First-principles data

tetragonal HfRhPtZn (space group I-4m2, #119) was studied in r2SCAN+SOC, where its mean atomic volume equals 16 A^3/atom.

Within PBEsol, Cs4HCl2Br (space group P2/m) is found to have a G_H of 6.20 GPa, a Young's modulus (Voigt–Reuss–Hill average) of 15.98 GPa, a Poisson's ratio ν_H in the Hill approximation of 0.289, a longitudinal acoustic velocity (polycrystalline average) of 2.450 km/s and a polycrystalline shear wave velocity of 1.336 km/s.